Simulation summary

According to r²SCAN, the (0001) surface of delta-tungsten mononitride has a surface energy γ of 0.1 J/m2.